DFT results

We ran r2SCAN+rVV10 on trigonal Ge3S2Se3Te [P3m1, No. 156] (constrained to the Hf3S2Se3Te lattice) and found that its calculated band-gap energy is 0.00 eV. When tetragonal Sn2Al4TeS [I-4, No. 82] is calculated with MN15, the calculated band-gap energy is 2.54 eV. We ran HSE06+D3 on AgNCO [P21/m] (+2% biaxial strain in the (001) plane) and found that its calculated band-gap energy is 4.46 eV. We ran hybrid DFT (HSE06) on 2H-SiC (-0.5% [11-20] uniaxial strain) and found that its calculated band-gap energy is 3.15 eV. In experiments on unstrained SiC (2H, P63mc), the band gap is 3.3 eV (indirect). When monoclinic In2ScS4Br [C2/m, No. 12] is calculated with hybrid DFT (HSE06), the calculated band-gap energy is 1.18 eV. We ran hybrid DFT (HSE06) on trigonal Sb2AlNAs2 [P3m1, No. 156] and found that its calculated band-gap energy is 0.00 eV. When ScMnRhPt [F-43m] is calculated with HISS, the calculated band-gap energy is 0.00 eV. We ran BEEF-vdW on trigonal SnZn6Y2 [P-3m1, No. 164] and found that its calculated band-gap energy is 0.00 eV.